ordered InP0.875As0.125 (space group R3) was studied in DFT (PBE), where its atomic volume equals 24.4 Å^3/atom.

Pt4CoAl3 (space group P3m1) was studied in DFT (PBEsol), where its formation energy per atom equals -0.54 eV/atom.

Within PBE+D3(BJ), Al2PAs (space group R3m) (+3.6% biaxial strain in the (0001) plane) is found to have an atomic volume of 22.7 Å^3/atom.

B5P3As2 (space group R3m) (-3% uniaxial strain parallel to [0001]) was studied in HSE06 hybrid DFT, where its theoretical Eg equals 1.62 eV.